Task: estimate the r2SCAN+rVV10 result for Si in place of Hf at the 180° domain wall on (010) in polar orthorhombic (Pca21) HfO2 (with the tetragonal pattern reversed and the polar layers in register, which is locally Pbca, at -2% biaxial strain across the polar axis, charge 0, defect at (0, 0, 0) of the non-polar parent's cell, one defect per 52 Å² of wall) (remark: not checked against measurements).
Answer: binding energy of the defect to the domain wall, positive for attraction 0.015 eV and magnitude of the defect energy difference between the two domains 0.000 eV